First-principles data

Crystal  Symmetry  Theory  Remark  Highest magnetic moment on any atom [Bohr magnetons]  Magnetization [T]  Absolute spin polarisation at the Fermi level [%]  min(E_non-FM) − EFM [meV per magnetic atom]
orthorhombic CoMoTi4  Amm2  r2SCAN  the magnetic order is undecided  1.17  0.00  0.00  -4
monoclinic Ti7Al2O15  C2/m  r2SCAN  the magnetic order is undecided  0.40  0.15  89  2